## La1 Sc1 Y4 [C2/m]
DFT-r2SCAN results
normalized volume derivative of the magnetic moment, (V/M)(dM/dV): 1.89
inverse volume compressibility: 35.9 GPa

## B2 Cr3 [P4/mbm]
DFT-r2SCAN results
normalized volume derivative of the magnetic moment, (V/M)(dM/dV): 10.0
inverse volume compressibility: 246 GPa

## Fe1 Se1 Y3 [P21/m]
DFT-r2SCAN results
normalized volume derivative of the magnetic moment, (V/M)(dM/dV): 1.21
inverse volume compressibility: 51.8 GPa

## Fe6 Ga1 V5 [Immm]
DFT-r2SCAN results
normalized volume derivative of the magnetic moment, (V/M)(dM/dV): 2.06
inverse volume compressibility: 124 GPa